{"formula": "BiPdSe", "sg": "P3m1", "case": "neutral Se on the Pd site, 27 atoms/cell", "xc": "r2SCAN+SOC", "electronic density of states near the Fermi level (within about 0.4 eV) [states/eV per atom]": 0.450}
{"formula": "SnCa2O4", "sg": "Pbam", "case": "Mo on the Ca site, on 1 of 8 sublattice sites", "xc": "HSE06", "remark": "doubtful: it includes the strain energy of another functional's geometry", "energy of substitution [eV]": 6.05}